Compound & Case & Method & Remark & Change in apparent activation energy relative to the clean surface, both measured from the gas phase [eV] \\
\hline
reaction (CH3)2NNH2* → N(CH3)2* + NH2* on Ru(0001) precovered with 1.3 dmbd per nm² & 1.59 nm² cell, dmbd: 2,3-dimethylbutadiene & RPBE//rev-vdW-DF2 & the clean surface's cell may differ in width & 0.43 \\
reaction Rh(MeCp)(chd)* + O* → Rh(cyclo[CH2CHCHCHCHCH])(MeCp)* + OH* on Rh(211) precovered with 7.9 O per nm² & 1.78 nm² cell, chd: 1,3-cyclohexadiene & r2SCAN+rVV10//rev-vdW-DF2 & the same calculation in rev-vdW-DF2 missed its lab check on clean surfaces' barriers; the layer rearranges into a higher form than its reference, and a lower one may exist; the slab's lower magnetic state isn't used; it binds differently on the clean surface; the clean surface's cell may differ in width & 2.46 \\
Ir(acac)3(ads) → Ir(acac)2(ads) + acac(ads) on CH3-precovered Ir(111) (3.7 CH3/nm²) & 1.61 nm² cell, acac: acetylacetonate & RPBE//rev-vdW-DF2 & the clean surface was searched harder than the layer; DFT didn't follow the whole path; the clean surface's value is doubtful & 2.15 \\
reaction MoCp2Cl2* → Mo(cyclo[CCHCHCHCH])CpCl2* + H* on Mo(110) precovered with 14.3 Al per nm² & 1.75 nm² surface supercell & r2SCAN+rVV10//rev-vdW-DF2 & the same calculation in rev-vdW-DF2 missed its lab check on clean surfaces' barriers; it binds differently on the clean surface & 1.60 \\